Crystal; Space group; Functional; Result; experiment
CuZn2(AsO4)2; P-1; r²SCAN+U; "density 5.03 g/cm³; energy above competing phases -17 meV/atom"; density 5.23 g/cm³ (stranskiite, printed as specific gravity)
La2Pd2O5; No. 84; r²SCAN; "density 7.48 g/cm³; energy above competing phases -60 meV/atom; cohesive energy 5.76 eV/atom"; density 7.555 g/cm³ (powder, X-ray)
RhPdSn; No. 62; r²SCAN; "density 11.17 g/cm³; energy above competing phases -6 meV/atom; cohesive energy 4.70 eV/atom; states at Fermi level 0.58 per eV per atom"; -
MgIrO4; No. 14; r²SCAN; "density 7.18 g/cm³; energy above competing phases 53 meV/atom; cohesive energy 4.82 eV/atom; states at Fermi level 0.10 per eV per atom"; -